rhombohedral Ba2Pd6AlAs (R-3m, #166) was studied in DFT (r2SCAN), where its states at the Fermi level per eV per atom of its element (Ba 5d) equals 0.050, its states at the Fermi level per eV per atom of its element (Pd 4d) equals 0.10, its states at the Fermi level per eV per atom of its element (Al 3p) equals 0.038, its states at the Fermi level per eV per atom of its element (As 4s) equals 0.001 and its states at the Fermi level per eV per atom of its element (As 4p) equals 0.19. tetragonal Sc2Pt2Bi (P4/mbm, #127) was studied in DFT (r2SCAN), where its states at the Fermi level per eV per atom of its element (Sc 3d) equals 0.54, its states at the Fermi level per eV per atom of its element (Pt 5d) equals 0.14, its states at the Fermi level per eV per atom of its element (Bi 6s) equals 0.056 and its states at the Fermi level per eV per atom of its element (Bi 6p) equals 0.33. hexagonal Zr3Ni2RhGa3 (P-62m, #189) was studied in DFT (r2SCAN), where its quadrupole coupling size (Ni) equals 24.9 MHz, its highest NQR line (Ni) equals 12.5 MHz, its field gradient Vzz (Rh) equals 10.4 ×10²¹ V/m², its field gradient's asymmetry (Rh) equals 0.00, its field gradient Vzz (Ga) equals 2.99 ×10²¹ V/m² and its field gradient's asymmetry (Ga) equals 0.05. ZrTa2Se6 (C2/m) was studied in hybrid DFT (HSE06), where its computed band gap equals 0.00 eV.